First-principles data

ReO3-type aluminum fluoride, neutral H_i center, 32-atom cell, Al-rich growth conditions by PBEsol+D3(BJ) (remark: doubtful: it includes the strain energy of another functional's geometry) -> formation energy 2.4 eV
Ge2BiSbTe5 in Cm, neutral F_i center, relative to the pure elements, supercell of 36 atoms by SevenNet-0 (machine-learned potential) -> formation energy -1.9 eV
2H-MoSe2 in P63/mmc, neutral Se vacancy, under +3.6% of biaxial strain in the (0001) plane, 24-atom cell, Mo-rich by DFT-LDA (remark: doubtful: it includes the strain energy of another functional's geometry) -> formation energy 2.7 eV
In2CO in R3m, neutral Va_C center, relative to the pure elements, supercell of 28 atoms by MACE-MPA-0 (machine-learned potential) -> formation energy -1.8 eV
LaYO3 (lanthanum yttrium oxide) in P21/m, neutral Va_O center (next to 3 La and 1 Y), relative to the pure elements, supercell of 30 atoms by SevenNet-0 (machine-learned potential) -> formation energy 6.7 eV
BaPd2As2 in P2/m, neutral Ba_i center, relative to the pure elements, supercell of 30 atoms by DFT (PBEsol) (remark: doubtful) -> formation energy 1.4 eV
Zr3CN in R3c, neutral N vacancy, 30-atom cell, from the pure elements by SCAN (remark: doubtful: it includes the strain energy of another functional's geometry) -> formation energy 3.8 eV
Cu3Al in P21/m, neutral Cu vacancy (next to 1 Al and 11 Cu), 32-atom cell, Cu-rich by r2SCAN meta-GGA (remark: doubtful: it includes the strain energy of another functional's geometry) -> formation energy 1.1 eV
ordered Hf0.5Zr0.5Mo2 in F-43m, neutral Va_Zr center, relative to the pure elements, supercell of 24 atoms by LAK (remark: doubtful: it includes the strain energy of another functional's geometry) -> formation energy 5.4 eV
SnPtTe4 in P2/m, neutral Sn-on-Pt antisite, 24-atom cell, from the pure elements by r2SCAN+rVV10 (remark: doubtful: it includes the strain energy of another functional's geometry) -> formation energy 1.2 eV
TaWMo4P6 in Pmm2, neutral Va_P center (site 2 of 4), relative to the pure elements, supercell of 24 atoms by vdW-DF-cx (remark: doubtful: it includes the strain energy of another functional's geometry) -> formation energy 3.3 eV
TiSnTe4 in P2/m, neutral Ti-on-Sn antisite, 24-atom cell, from the pure elements by MACE-MPA-0 (machine-learned potential) (remark: doubtful: it includes the strain energy of another functional's geometry) -> formation energy -1.6 eV
LiBC (lithium borocarbide) in P63/mmc, neutral B_C center, relative to the pure elements, supercell of 54 atoms by DFT (PBE) -> formation energy 2.1 eV
WTaS2Se2 in P-6m2, neutral Va_Se center, relative to the pure elements, supercell of 24 atoms by rev-vdW-DF2 (remark: doubtful: it includes the strain energy of another functional's geometry) -> formation energy 2.3 eV
In3P2As in I-4m2, neutral Va_As center, relative to the pure elements, supercell of 30 atoms by DFT (PBEsol) -> formation energy 2.3 eV
ZrCuSiAs in P4/nmm, neutral Va_As center, relative to the pure elements, supercell of 32 atoms by SevenNet-0 (machine-learned potential) -> formation energy 1.9 eV
CuAlTi2O6 in R3, neutral Li_i center, relative to the pure elements, supercell of 40 atoms by DFT-LDA (remark: doubtful: it includes the strain energy of another functional's geometry) -> formation energy -0.3 eV
2H-tungsten disulfide in P63/mmc, neutral Va_S center, 24-atom supercell at +2% equibiaxial strain parallel to (0001), W-rich growth conditions by PBE+D3(BJ) -> formation energy 2.3 eV
ordered Sn0.5Ge0.25Si0.25O2 in C2/m, neutral Si_Sn center, relative to the pure elements, supercell of 36 atoms by revPBE+D3(BJ) (remark: doubtful: it includes the strain energy of another functional's geometry) -> formation energy -1.8 eV
ordered AlTe0.5Se0.5 in R3m, neutral Li_i center, relative to the pure elements, supercell of 28 atoms by PBE+D3 (remark: doubtful: it includes the strain energy of another functional's geometry) -> formation energy -0.2 eV
ordered Ga0.5Al0.5Sb in Cm, neutral Al_Ga center (site 1 of 3), relative to the pure elements, supercell of 36 atoms by DFT-LDA -> formation energy -0.1 eV
NaZn13 in Fm-3c, neutral Va_Zn center (10-fold site), 28-atom cell, Zn-rich growth conditions by DFT (PBEsol) -> formation energy 1.1 eV
HfWN in P31m, neutral Va_N center (site 1 of 2), relative to the pure elements, supercell of 27 atoms by rSCAN (remark: doubtful: it includes the strain energy of another functional's geometry) -> formation energy 3.3 eV
CuPt-ordered In0.5Ga0.5As in R3m, neutral As_Ga center, relative to the pure elements, supercell of 28 atoms by DFT-LDA (remark: doubtful: it includes the strain energy of another functional's geometry) -> formation energy 1.7 eV
ordered W0.25Mo0.75 in R-3m, neutral Mo_W center, 32-atom cell, W-rich growth conditions by DFT (PBEsol) -> formation energy 0.0 eV
CdSbSe3, neutral Va_Se center in a sheet, relative to the pure elements, supercell of 30 atoms by DFT (PBEsol) (remark: doubtful) -> formation energy -0.2 eV
ordered Ta0.5Nb0.5P in Imm2, neutral Va_Nb center, relative to the pure elements, supercell of 36 atoms by DFT (PBEsol) (remark: doubtful) -> formation energy 4.8 eV
TiNbCo4 in F-43m, neutral Va_Nb center, relative to the pure elements, supercell of 24 atoms by DFT (PBEsol) -> formation energy 2.8 eV
Ga2CO in P3m1, neutral Ga vacancy (next to 3 C and 1 O), 36-atom cell, from the pure elements by PET-OMat-S (machine-learned potential) -> formation energy 4.8 eV
WSiC2 in P3m1, neutral Va_C center (next to 4 W), relative to the pure elements, supercell of 32 atoms by revTPSS (remark: doubtful: it includes the strain energy of another functional's geometry) -> formation energy -0.1 eV
Ba2IrO4 in I4/mmm, neutral O_i center, relative to the pure elements, supercell of 35 atoms by MACE-MPA-0 (machine-learned potential) -> formation energy 0.4 eV
ZrPCl in P3m1, neutral Va_Cl center, +0.8% biaxial (0001) strain, 27-atom supercell, elemental reference states by DFT-LDA (remark: doubtful: it includes the strain energy of another functional's geometry) -> formation energy 4.1 eV